{"formula": "Pt2RhTi3", "case": "(110)-oriented slab, about 8 Å thick ({110} on the underlying tetragonal axes), with Au for the outermost Pt", "xc": "hybrid DFT (HSE06)", "work function φ [eV]": 4.4}
{"formula": "sodium bismuthide(10-10)", "sg": "P-3c1", "case": "13.5 Å film", "xc": "vdW-DF2", "remark": "doubtful", "work function φ [eV]": 3.9}
{"formula": "SnGe3(11-20)", "sg": "R-3", "case": "15.5 Å film", "xc": "DFT (r2SCAN)", "work function φ [eV]": 4.7}
{"formula": "Cu4Ni4Pd(001)", "sg": "I4/mmm", "case": "3.5 Å film", "xc": "DFT (PBEsol)", "work function φ [eV]": 5.0}
{"formula": "Ta2MoMn", "sg": "P4/mmm", "case": "(110) surface, 11.0 Å film", "xc": "hybrid DFT (HSE06)", "work function φ [eV]": 4.7}
{"formula": "HfCu2In", "sg": "Fm-3m", "case": "(110) surface, 6.7 Å film", "xc": "WC", "work function φ [eV]": 4.4}
{"formula": "PtPdNi2", "case": "(11-20) film, about 8 Å thick, with Fe for the outermost Pd", "xc": "DFT (r2SCAN)", "work function φ [eV]": 4.4}
{"formula": "Mo3N2", "sg": "R-3m", "case": "(10-11) surface, 4.9 Å film", "xc": "r²SCAN+rVV10", "work function φ [eV]": 4.6}